Simulation summary

Cu3Ti in Fm-3m, in the unit cell of VCu3 / MACE-MPA-0 (machine-learned potential) (remark: without LO-TO splitting) / highest Γ-point phonon frequency: 265 1/cm
GaPdBaSi2 in I4mm / HSE / theoretical energy gap: 0.00 eV